| crystal | case | functional | remark | result |
|---|---|---|---|---|
| ordinary Si–Si bond with additional N in the vicinity of the interface of SiO$_{2}$ with (001) silicon (model 3) | 1.6 Å into the Si from interface 1 | hybrid DFT (HSE06) | one site in one model; the defect moves or rebonds away from this site; not checked against measurements | binding energy of N relative to a free N atom (positive if bound), charge state +1 before and after binding 7.89 eV; N binding energy with respect to the isolated atom, Fermi energy at the valence-band edge of Si (positive if binding is favourable) 6.89 eV; E$_{bind}$ (isolated N atom reference, E$_{F}$ = E$_{V}$ + E$_{g}$/2 of Si, > 0 if bound) 6.32 eV |
| V_O + N near the interface of a-Al$_{2}$O$_{3}$ on a-In$_{3}$GaZn$_{2}$O$_{8}$ | 0.4 Å into the amorphous Al2O3 from interface 2 | hybrid DFT (HSE06) | one site in one model; a nearby site is lower; a lower state of another sort isn't counted; includes a wider rearrangement of the stack; a lower structure may be missing; an unsure charge correction; not checked against measurements | E$_{b}$(N) at E$_{F}$ = E$_{V}$ of a-In$_{3}$GaZn$_{2}$O$_{8}$ (vs. free N atom, E$_{b}$ > 0 means bound) 7.16 eV; dissociation energy for release of a free N atom, E$_{F}$ at midgap of a-In$_{3}$GaZn$_{2}$O$_{8}$ 3.77 eV |